unsupported 6-cation-layer HfO2 (100) slab cleaved from the monoclinic P21/c phase, bare slab, in-plane cell relaxed, areas from the unrelaxed cell; r2SCAN+rVV10 (remark: not checked against measurements); surface energy (mean of both faces): 2.2 J/m2; energy relative to the bulk monoclinic (P21/c) phase: 622.4 meV per cation; magnitude of the difference between its faces' vacuum levels: 0.00 eV
Pca2_1 Hf0.5Zr0.5O2 (101) slab in vacuum (12 cation layers), P ∥ c, alternating Hf/Zr planes, 1 × (OH⁻ on the P+ face, H⁺ on the P− face) adsorbed per 37 Å²; r2SCAN on r2SCAN+rVV10 geometries (remark: not checked against measurements); surface energy (mean of both faces, relative to the crystal and free H2O at 0 K): 1.3 J/m2; energy relative to the bulk monoclinic (P21/c) phase and free H2O at 0 K: 296.2 meV per cation; energy of the crystal that it was cut from relative to the bulk monoclinic (P21/c) phase: 54.6 meV per cation; energy change from the bare film (per pair of charges put on the faces, taking up H2O, negative if favorable): -3.662 eV
a free-standing (001) film of 6 cation layers cut from monoclinic (P21/c) ZrO2, with 1 H2O taken up on each face per 27 Å² cell; HSE06 on r2SCAN+rVV10 geometries (remark: the same calculation in r2SCAN+rVV10 missed its lab check); surface energy (mean of both faces, relative to the crystal and free H2O at 0 K): 0.4 J/m2; energy change from the bare film (per H2O taken up, negative if favorable): -1.798 eV
NbAl3 [I4/mmm, no. 139], (213) facet, outer planes as cut: Al/Al/Nb/Al at depths of 0.0/0.4/0.7/1.1 Å, axes: 3.8 × 3.8 × 8.6 Å; rev-vdW-DF2 (remark: not checked against measurements); surface energy (at mid-range chemical potentials): 2.0 J/m2; surface energy (Al-poor limit): 2.0 J/m2; surface energy (Al-rich limit): 1.9 J/m2
a free-standing (001) film of 3 cation layers cut from β (C2/m) Ga2O3, indexed on a 12.2 × 3.0 × 5.8 Å cell, bare; one-shot HSE06 on r2SCAN+rVV10 orbitals and geometries (remark: not checked against measurements; it may have no barrier to the lower form; only metastable); surface energy (mean of both faces): 1.5 J/m2; energy relative to the bulk β (C2/m) phase: 593.3 meV per cation
a free-standing (001) film of 10 cation layers cut from rutile (P42/mnm) TiO2, 2×2 cell, with 4 HCl taken up on each face per 84 Å² cell; r2SCAN on r2SCAN+rVV10 geometries (remark: not checked against measurements); surface energy (mean of both faces, relative to the crystal and free HCl at 0 K): 0.2 J/m2; energy change from the bare film (per HCl taken up, negative if favorable): -1.631 eV
Ni2Si [Pnma], (101) surface, outer planes as cut: Ni/Si/Ni/Ni at depths of 0.0/0.3/0.5/0.6 Å, axes: 5.0 × 3.7 × 7.0 Å; rev-vdW-DF2 (remark: not checked against measurements); surface energy: 2.1 J/m2
Al [Fm-3m], (11 -1 1) surface, unreconstructed, vicinal to (100); GGA-PBEsol (remark: not checked against measurements); surface energy: 1.1 J/m2
HfSi [Pnma, no. 62], (101) facet, outer planes as cut: Si/HfSi/Hf/Hf at depths of 0.0/0.4/1.5/1.9 Å, axes: 6.9 × 3.8 × 5.2 Å; rev-vdW-DF2 (remark: not checked against measurements); surface energy: 2.4 J/m2
free-standing rs-ZnO(110) (bulk space group Fm-3m, thickness of 12 cation layers), clean surface; one-shot HSE06 on r2SCAN+rVV10 orbitals and geometries (remark: not checked against measurements); surface energy (mean of both faces): 1.6 J/m2; energy relative to the bulk wurtzite (P63mc) phase: 474.4 meV per cation; energy of the crystal that it was cut from relative to the bulk wurtzite (P63mc) phase: 256.7 meV per cation
(100)-cut slab of alpha-PbO2-type SnO2 (Pbcn) with 8 cationic layers and vacuum on both sides, pristine surface, indexed using lattice parameters 4.7, 5.7 and 5.2 Å; one-shot HSE06 on r2SCAN+rVV10 orbitals and geometries (remark: not checked against measurements); surface energy (mean of both faces): 1.8 J/m2; energy relative to the bulk rutile (P42/mnm) phase: 479.9 meV per cation; energy of the crystal that it was cut from relative to the bulk rutile (P42/mnm) phase: 59.5 meV per cation
NbSi2 [P6422], (10-10) surface, outer planes as cut: Si/Si2/Nb/Si2 at depths of 0.0/0.7/1.3/2.0 Å; optB88-vdW//rev-vdW-DF2 (remark: not checked against measurements); surface energy (at mid-range chemical potentials): 2.3 J/m2
free-standing rs-MgO(100) (bulk space group Fm-3m, thickness of 8 cation layers), bare slab, in-plane cell relaxed, areas from the unrelaxed cell; one-shot HSE06 on r2SCAN+rVV10 orbitals and geometries (remark: not checked against measurements); surface energy (mean of both faces): 1.0 J/m2; energy relative to the bulk rock salt (Fm-3m) phase: 131.3 meV per cation
Ir [Fm-3m, no. 225], (7 -1 1) facet, non-reconstructed, misoriented from the (100) plane; RPBE on rescaled PBEsol geometries (remark: not checked against measurements); surface energy: 2.7 J/m2
IrSi [Pnma, no. 62], (201) facet, outer planes as cut: Ir/Si/Si/Ir at depths of 0.0/0.4/0.7/1.1 Å, axes: 5.6 × 3.3 × 6.3 Å; RPBE//rev-vdW-DF2 (remark: not checked against measurements); surface energy: 2.1 J/m2
RhSi [Pnma, no. 62], (101) facet, outer planes as cut: Si/Si/Rh2/Rh2 at depths of 0.0/0.5/0.7/2.4 Å, axes: 5.6 × 3.1 × 6.4 Å; RPBE//rev-vdW-DF2 (remark: not checked against measurements); surface energy: 1.6 J/m2